DFT-r2SCAN run on PdAuSn8 (C222), at 8 GPa (remark: doubtful) finished: N(EF) = 0.351 states/eV per atom